DFT results

formula	symmetry	case	theory	remark	result	measured
NiAs-type PtSn	P63/mmc	neutral Sn vacancy, 32-atom cell, Sn-rich	TPSS	doubtful: it includes the strain energy of another functional's geometry	E<sub>form</sub> 2.68 eV	-
HfC	-	(110) thin film, ~10 Å thick	GGA-PBE	-	density of states N(E) averaged over approximately E<sub>F</sub> ± 0.2 eV 0.305 states/eV per atom	-
orthorhombic TiNiSi	-	(100) slab, film thickness 9.1 Å	GGA-PBEsol	-	surface formation energy 2.95 J m-2	-
TiMo<sub>2</sub>Si<sub>6</sub>	#21	(001) slab, film thickness 6.5 Å	PET-OMat-S (machine-learned potential)	-	surface formation energy 1.85 J m-2	-
Na<sub>3</sub>AlGeSe	#46	(010) slab, film thickness 6.9 Å	RPBE+D3	-	IP 2.60 eV	-
chalcopyrite MgSnAs<sub>2</sub>	-	As<sub>i</sub> (q = 0), 32-site supercell	GGA-PBEsol	-	maximum atomic displacement in the host lattice 1.382 Å	-
4H-SiC	P63mc	-	HSE06@PBE	-	calculated direct gap E<sub>g</sub>,dir 4.408 eV	SiC (3C, F-43m): smallest direct gap 6.0 eV (298 K)
BaCd2P2	P-3m1	As substituting for P, 1 in 12	GGA-PBEsol	-	unit cell dimension a 4.387 Å; unit cell dimension c 7.493 Å; mean dopant-site bond length (CN = 4) 2.732 Å; change in average atomic volume 0.636 %	-